Within DFT-r2SCAN, V4Ir5Ga (P4/mmm) is found to have a net spin moment of 0.00 Bohr magnetons per atom.

ThNi2Al3 (P6/mmm) was studied in DFT-r2SCAN, where its elastic stiffness C11 equals 228 GPa, its elastic stiffness C12 equals 79.4 GPa, its elastic stiffness C13 equals 81.1 GPa, its elastic stiffness C33 equals 250 GPa and its elastic stiffness C44 equals 96.7 GPa.

Within DFT-r2SCAN, Ca2NiPt4Si3 (P-4m2) is found to have a volume of 17.2 Å^3/atom.

CsSn4O8 (I4/m) was studied in DFT-r2SCAN, where its visible light transmittance of a 10 nm film equals 98 %, its hyperbolic bandwidth equals 0.11 eV and its absorptive part ε2 of the interband dielectric function averaged from 800 to 2500 nm equals 2.7.

Within r2SCAN+rVV10, RaP3 (C2/m) is found to have a conduction-band effective mass along b of 0.31 m₀, a me* (4° from [001]) of 0.48 m₀ and a conduction-band effective mass 4° off the bc-plane normal of 1.0 m₀.

Within r2SCAN+rVV10, Hg3Tl2S2 (Cmmm) is found to have a sulfur 3p band centre (filled states only, valence band top at zero) of -2.68 eV.

Within DFT-r2SCAN, Nd3Si2O8Cl (C2/c) is found to have an elastic stiffness C11 of 162 GPa, an elastic stiffness C12 of 78.7 GPa, an elastic stiffness C13 of 94.8 GPa, an elastic stiffness C22 of 199 GPa, an elastic stiffness C23 of 84.1 GPa and an elastic stiffness C33 of 209 GPa.

Ba2Ge2Si (C2/m) was studied in DFT-r2SCAN, where its plasma frequency equals 2.58 eV, its square root of the mean-square Fermi velocity equals 4.87 ×10⁵ m/s, its ρλ equals 40.2 ×10⁻¹⁶ Ω m², its smallest intraband plasma frequency equals 1.32 eV, its Drude plasma energy (maximum over directions) equals 3.61 eV and its ρλ product along the best axis equals 23.8 ×10⁻¹⁶ Ω m².

Sc2IrSi (Amm2) was studied in DFT-r2SCAN, where its formation enthalpy equals -0.92 eV per atom.

Within r2SCAN+U+rVV10, TlMn2In2Cl7 (C2/m) is found to have an unsigned on-site spin magnetic moment (Mn, w/ SOC) of 4.42 Bohr magnetons.

Sr2GaSi (P21/m) was studied in DFT-r2SCAN, where its average net Bader charge per Sr atom equals 1.31 e, its average net Bader charge per Ga atom equals -1.09 e and its average net Bader charge per Si atom equals -1.53 e.

Within DFT-r2SCAN, ordered Mg0.25Zn1.75Ga3 (R-3) is found to have an imaginary part of the interband dielectric function at 0.5 eV of 233, an imaginary part of the interband dielectric function at 0.75 eV of 146, an imaginary part of the interband dielectric function at 1 eV of 100, an imaginary part of the interband dielectric function at 1.25 eV of 71, an imaginary part of the interband dielectric function at 1.5 eV of 53 and an imaginary part of the interband dielectric function at 2 eV of 27.

Within DFT-r2SCAN, Ba3Ir4Ga4 (I-43m) is found to have a plasma frequency of 2.92 eV, a square root of the mean-square Fermi velocity of 2.91 ×10⁵ m/s and a ρλ of 19.0 ×10⁻¹⁶ Ω m².

CrRhZnGa (F-43m) was studied in DFT-r2SCAN, where its formation enthalpy equals -0.38 eV per atom.

C12H24Cl2CuN4O18Sr2 (P-1) was studied in r2SCAN+rVV10, where its elastic stiffness C44 equals 9.8 GPa, its elastic stiffness C55 equals 13.6 GPa, its elastic stiffness C66 equals 12.9 GPa, its elastic stiffness C14 equals 0.1 GPa, its elastic stiffness C15 equals 4.9 GPa and its elastic stiffness C16 equals 4.6 GPa.

Within r2SCAN+rVV10, Rb2LiCdBr5 (Cmc21) is found to have a mean Bader atomic volume of rubidium of 27.8 Å^3, a mean Bader atomic volume of lithium of 3.9 Å^3, a mean Bader atomic volume of cadmium of 17.6 Å^3 and a mean Bader atomic volume of bromine of 40.9 Å^3.

MgTiIrIn (F-43m) was studied in DFT-r2SCAN, where its first-order pressure coefficient of the electronic gap equals 15.0 meV/GPa, its calculated bandgap volume deformation potential αV equals -2.19 eV, its calculated change in the smallest direct energy gap per unit volumetric strain equals -1.98 eV and its bulk modulus (K) equals 147 GPa.

Mn3Sn2 (R-3m) was studied in DFT-r2SCAN, where its calculated E_gap with SO coupling equals 0.00 eV.

Within DFT-r2SCAN, Sr2Cu4Zn5 (C2/m) is found to have an electronic density of states at the Fermi level N(EF) of 0.40 per eV per atom.

Na2LiCrF6 (P21/c) was studied in r2SCAN+U, where its spin splitting between the valence band edges equals 2.38 eV and its CBM offset between the two spin channels equals 0.77 eV.

Within DFT-r2SCAN, Pa2F9 (I-43m) is found to have an electronic density of states at the Fermi level N(EF) of 0.65 per eV per atom.

ordered Hf0.8Zr0.2Ru (P4/mmm) was studied in DFT-r2SCAN, where its volume equals 16.9 Å^3/atom.

Within DFT-r2SCAN, Rh2TaIn (I4/mmm) is found to have an absorptive part ε2 of the interband dielectric function averaged from 800 to 2500 nm of 24.

Pt3ZnAl2 (P4/mmm) was studied in DFT-r2SCAN, where its bulk modulus B0 equals 200 GPa.

Within DFT-r2SCAN, Sc5Zn2Te (I4/mcm) is found to have a net spin moment μS from a spin-orbit calculation of 1.40 μB per formula unit.

C12H24Ca2CoN6O24 (P-1) was studied in r2SCAN+U+rVV10, where its ΘCW equals -0.10 K.

Within r2SCAN+U, Mg2Ti4O9 (P-3c1) is found to have a nearest-neighbour bond length d(Ti–O) of 1.95 Å and a nearest-neighbour bond length d(Mg–O) of 2.04 Å.

tetradymite-type Sb2Te2Se (R-3m) was studied in r2SCAN+rVV10, where its average net Bader charge per Sb atom equals 0.74 e, its average net Bader charge per Te atom equals -0.36 e and its average net Bader charge per Se atom equals -0.75 e.

Within r2SCAN+rVV10, CoTe2 (P63mc) is found to have an electronic density of states at the Fermi level N(EF) of 0.44 per eV per atom.

GaSn4Sb5 (R3m) was studied in r2SCAN+rVV10 shifted to the HSE06 gap, where its calculated absorption edge offset above Eg equals 0.64 eV, its lowest photon energy with direct absorption coefficient α_dir ≥ 10 μm⁻¹ equals 1.50 eV, its direct-transition absorption coefficient α(589 nm) equals 24 per μm and its ideal PCE at 0.5 μm absorber thickness (direct transitions only) equals 9.0 %.

Within r2SCAN+rVV10, Cs3Ce2AcSe6 (C2/m) is found to have an EFG tensor eigenvalue Vzz for Ac of 13.9 ×10²¹ V/m² and an actinium electric field gradient (EFG) asymmetry parameter of 0.03.

Within DFT-r2SCAN, MgTi5S10 (P-1) is found to have an EFG tensor eigenvalue Vzz for Mg of -0.65 ×10²¹ V/m², a magnesium electric field gradient (EFG) asymmetry parameter of 0.16, a magnitude of the Mg quadrupole coupling constant of 3.13 MHz and a highest Mg NQR frequency of 0.933 MHz.